the study of doping limits (r²SCAN+rVV10, against HSE06's band edges) gives monoclinic AgZnGaTe3 in Cm, No. 8 an n-type Fermi-level pinning position below the conduction band edge of 0.44 eV, an EF − EV at the p-type doping limit of -0.18 eV and a larger of the doping-limit offsets EC − E_lim(n) and E_lim(p) − EV of 0.44 eV. r²SCAN+rVV10 gives the (001) surface of TiRh3Zn2 in Cmmm a surface energy per unit area of 2.36 J m⁻². HSE06, as a correction to r²SCAN+rVV10 predicts that a (010)-oriented monoclinic magnesium wolframate surface (against: Si) has an ionization potential from the HSE06 hybrid functional of 8.04 eV and an EA (HSE06) of 3.17 eV. r²SCAN+rVV10 gives a neutral vacancy on the Ag sublattice in tetragonal Ag3SbSe4 in I-42m, No. 121 (silver chemical potential at its upper limit) a defect formation energy of 0.58 eV. the study of a defect in DD-RSH-CAM (with r²SCAN's lattice and size correction) gives interstitial Te in Zn4SeS3 in R3m a donor level below the CBM (DD-RSH-CAM) of 2.07 eV, an acceptor charge transition level (CTL) of the defect above EV in DD-RSH-CAM of 2.94 eV and a DD-RSH-CAM depth of the defect's deepest level from the nearer band edge of 1.21 eV. r²SCAN gives thortveitite-type Mg2As2O7 in C2/m a ρ of 3.98 g/cm^3, a decomposition energy ΔEd (compound minus competing phases) of 1 meV atom⁻¹ and a cohesive energy Ec of 4.66 eV per atom. In the lab, Mg2As2O7 (C2/m) shows a density of 3.982 g/cm³ (thortveitite type, directly measured density). r²SCAN gives cubic Zn2Mn3O8 in P4332, No. 212 a B0 of 163 GPa. RPBE gives a (100)-oriented cubic Ti8C7N surface in Fm-3m, No. 225 (slab: large) a hydrogen adsorption energy calculated with the RPBE functional of -0.25 eV, a nitrogen adsorption energy calculated with the RPBE functional of 0.22 eV and a RPBE adsorption energy difference E_ads(H) − E_ads(N) of -0.468 eV.